First-principles data

| formula | symmetry | method | result |
|---|---|---|---|
| V6IrPd | No. 200 | r²SCAN | states at Fermi level with spin-orbit coupling 1.05 per eV per atom |
| ZrTeSe | No. 156 | r2SCAN+rVV10 | band centre from the Fermi level (filled shells, Se 4p) -3.43 eV |